Simulation summary

We ran r2SCAN on post-aragonite CO3Sr and found that its electron effective mass m* is 2.80 m_0.